Formula, Space group, System, Theory, Remark, Result
orthorhombic HfNi2Si, Pmma, -, LDA, -, electronic density of states near the Fermi level (within about 0.2 eV) 0.547 states/eV per atom
orthorhombic CuO2, Cmcm, -, LDA, -, electronic density of states near the Fermi level (within about 0.2 eV) 0.917 states/eV per atom
CdZn5, P-62m, -, PBEsol, -, electronic density of states near the Fermi level (within about 0.2 eV) 0.320 states/eV per atom
W2Si3Ge, Amm2, -, AM05, -, electronic density of states near the Fermi level (within about 0.2 eV) 0.105 states/eV per atom
hexagonal GaMgLa, P6_3/mmc, -, r2SCAN+D3(BJ), -, electronic density of states near the Fermi level (within about 0.2 eV) 0.604 states/eV per atom
Ca2Pd6Ga, C2/m, -, PBEsol, -, electronic density of states near the Fermi level (within about 0.2 eV) 0.376 states/eV per atom
tetragonal Hg4AgBa2Sb3, P-4m2, -, vdW-DF-cx, doubtful, electronic density of states near the Fermi level (within about 0.2 eV) 0.376 states/eV per atom
V3Fe2Pt, P3m1, on the lattice of Mn3Fe2Pt, OFR2, -, electronic density of states near the Fermi level (within about 0.2 eV) 1.296 states/eV per atom
Sn2GeSiP4, I-4, -, LDA, -, electronic density of states near the Fermi level (within about 0.2 eV) 0.167 states/eV per atom
AsS2, P-3m1, -, vdW-DF3-opt2, -, electronic density of states near the Fermi level (within about 0.2 eV) 0.476 states/eV per atom; mean magnitude of the group velocity on the Fermi surface 4.739 10⁵ m/s; ΔE relative to P21 108.8 meV per atom
monoclinic As2Se5, C2/m, -, r2SCAN+D3(BJ), -, electronic density of states near the Fermi level (within about 0.2 eV) 0.045 states/eV per atom
monoclinic Mn2Pd3Co4, C2/m, -, PBEsol, -, electronic density of states near the Fermi level (within about 0.2 eV) 1.064 states/eV per atom; spin polarization near the Fermi level -45.03 %; maximum local spin moment 3.328 μB